Calculated properties

We ran GGA-PBE on rock salt lanthanum monoantimonide (under biaxial strain of +1% in the (001) plane) (remark: doubtful) and found that its average DOS within approximately ±0.2 eV of the Fermi level is 0.129 states/eV per atom.

We ran MACE-MPA-0 (machine-learned potential) on Li<sub>4</sub>H<sub>3</sub>O<sub>3</sub>Cl (P2<sub>1</sub>/m, monoclinic) and found that its volume is 12.1 Å3/atom.